Calculated properties

[PW91] Ni3Sn4 [C2/m], (001) surface, 15.3 Å film: N(E) within ~0.2 eV of EF = 0.556 states/eV per atom
[AM05] cubic indium(III) nitride, (110)-oriented surface, 12.5 Å film: electron affinity = 4.71 eV [measured: InN (P63mc): electron affinity 5.8 eV (approximate)]